First-principles data

crystal, space group, case, functional, remark, result
FeSn2, P4/mmm, -, RPBE, -, formation enthalpy 0.16 eV per atom
Be2Cd2Se3Te, Pmm2, -, DFT (PBE), -, formation enthalpy -0.55 eV per atom
BAl2PAs2, Imm2, -, HSE06@PBE, -, calculated band gap 1.29 eV
Cs6CuZnCl10, I-42m, -, DFT (PBEsol), -, calculated density 3.566 g cm⁻³; ⟨dNN⟩ 2.776 Å; a-axis lattice constant 9.103 Å; cell length c 14.40 Å; average distance from the Cu site to its 4 nearest neighbors 2.232 Å
Na2KS3, Amm2, "+2.25% [100] uniaxial strain, lateral dimensions fixed", vdW-DF-cx, -, orientationally averaged effective hole mass (harmonic average) 1.422 m_0
MoReS3Se, Pmm2, -0.8% biaxial strain in the (010) plane, rev-vdW-DF2, -, density of electronic states g(E) within roughly 0.4 eV on either side of the Fermi level 0.418 states/eV per atom; E_strain 1.371 meV/atom; mean in-plane normal stress in the tension-positive convention -1.482 GPa
Au3La, Fm-3m, on the lattice of Mg3La, DFT (PBE), doubtful, density of electronic states g(E) within roughly 0.2 eV on either side of the Fermi level 0.320 states/eV per atom
TiZr2O6, Immm, at p = 2.5 GPa, rigid-ion Morse (force field), -, mean atomic volume 10.6 Å³ per atom